{"formula": "CuOSSb", "sg": "R3m", "xc": "DFT-r2SCAN", "remark": "doubtful", "reciprocal of the direction-averaged inverse hole effective mass [m₀]": 0.588}